Simulation summary

## gaseous ReO2Cl3, name: trichlorodioxorhenium
ωB97X-D3(BJ) results
largest chlorine–rhenium–oxygen bond angle: 125 deg
∠O–Re–O: 110 deg